Simulation summary

formula  case  functional  remark  r(N-C) [Å]  adsorbate–substrate bond distance d(N–Si) [Å]  H···acceptor distance of the hydrogen bond accepted from O [Å]  height above the topmost non-hydrogen atom of the adsorbate-free surface [Å]
dried a-SiO2 slab with a free OH coverage of 1.4 nm⁻² and strained Si exposed at the surface  N atom (in C3H8N; bonded to 2 C, and to Si of the surface; accepting an H bond from O) of reacted Hf(NEtMe)4 (split into C6H16HfN2 (on O and Si) and 2 × C3H8N (on Si)), coverage 0.69 × 10¹⁴ cm⁻²  r²SCAN+rVV10  one small patch, and a learned potential made the glass; the surface is metastable, as it has a lower form; other products may be lower  1.47  1.75  1.76  -0.2